DFT results

Task: estimate the BEEF-vdW result for YSc3Cu4Si4 (C2/m) (remark: doubtful: the cell and its end members may not have kept one structure).
Answer: energy of mixing from YCuSi and ScCuSi in the P63/mmc structure 8.523 meV/atom